Computed values

crystal, case, method, remark, "log10 of the surface reaction rate constant relative to the adsorbed state, k in s⁻¹, T = 400 °C"
amorphous SiO2 with 4.1 OH per nm², "reaction O-H* + MoF6 → O-MoF5* + HF at a full inhibitor layer of butylphosphonic acid (bound by BuPO3H2 + OH* → PC4H10O3* + H2O; 3.4 per nm²), less one molecule per cell,, 1.45 nm² cell, gas at 10 Pa", transition-state theory on optB88-vdW//r2SCAN+rVV10, not checked against measurements; an unconfirmed saddle; one patch of a glass that a learned potential made; the slab has a lower form; with estimated vibrations, 2.9